r2SCAN+rVV10 predicts that Ce$_{2}$SbTe(100) surface [P4/mmm] has a surface energy of 0.92 J/m2. r2SCAN+rVV10 gives Na$_{2}$BrCl(21-34) surface [R-3m] a surface energy of 0.36 J/m2. GGA-PBEsol predicts that the (001) facet of zirconium palladium silicide ZrPdSi [Pnma] has a surface energy of 2.30 J/m2. r²SCAN gives the (201) facet of magnesium manganese niobium oxide Mg$_{2}$MnNb$_{2}$O$_{8}$ [C2/c] a surface energy of 1.13 J/m2. r2SCAN+rVV10 gives CrB-type tantalum monoboride(150) surface a surface energy of 4.04 J/m2. r²SCAN gives the (112) facet of lithium nitridoferrate(III) [Ibam] a surface energy of 1.22 J/m2. r²SCAN predicts that barium carbodiimide(10-10) surface [R-3c] has a surface energy of 0.24 J/m2. r²SCAN gives Hf$_{2}$AlC MAX phase(10-11) surface a surface energy of 2.19 J/m2. r²SCAN gives the (011) facet of praseodymium copper silicide Pr$_{3}$Cu$_{4}$Si$_{4}$ [Immm] a surface energy of 1.33 J/m2. r2SCAN+rVV10 gives In$_{5}$SnSb$_{3}$Te(111) surface [C222$_{1}$] a surface energy of 0.56 J/m2. r²SCAN predicts that the (210) surface of Gd2Ni2Zn [P4/mbm] has a surface energy of 1.19 J/m2. r²SCAN gives Zn$_{16}$Se$_{15}$I(001) surface [Cm] a surface energy of 0.26 J/m2. r²SCAN predicts that the (10-13) surface of NaPt3B [P6/mmm] has a surface energy of 1.61 J/m2. r²SCAN predicts that Ba$_{2}$PbB$_{6}$O$_{12}$(10-17) surface [R-3] has a surface energy of 0.34 J/m2. r²SCAN predicts that Be$_{8}$Sn$_{7}$GeAs$_{12}$P$_{4}$(021) surface [P1] (remark: may be polar) has a surface energy of 0.94 J/m2. r2SCAN+rVV10 gives intermetallic La$_{3}$PtSn(103) surface [Pnma] a surface energy of 0.98 J/m2. r²SCAN predicts that the (102) facet of molybdenum boride Mo$_{5}$B$_{3}$ [I4/mcm] has a surface energy of 3.09 J/m2. r²SCAN predicts that the (10-11) surface of Zr5Sn3Se [P63/mcm] has a surface energy of 1.36 J/m2. r2SCAN+rVV10 predicts that the (110) surface of NiGa3(NO2)4(NO3)16 [P1] (remark: may be polar) has a surface energy of 0.24 J/m2. r²SCAN gives the (321) surface of Nb2Si [I4/mcm] a surface energy of 2.68 J/m2. r²SCAN gives the (100) surface of ZrVFe [Amm2] a surface energy of 2.47 J/m2. r²SCAN gives Nb$_{5}$Ge$_{3}$C(21-32) surface [P6$_{3}$/mcm] a surface energy of 2.17 J/m2. r2SCAN+rVV10 gives In$_{31}$RuTe$_{16}$Se$_{32}$(20-1) surface [Cm] (remark: may be polar) a surface energy of 0.49 J/m2. r2SCAN+D4 predicts that the (60-1) surface of Th2CI3 [C2/m] has a surface energy of 0.19 J/m2.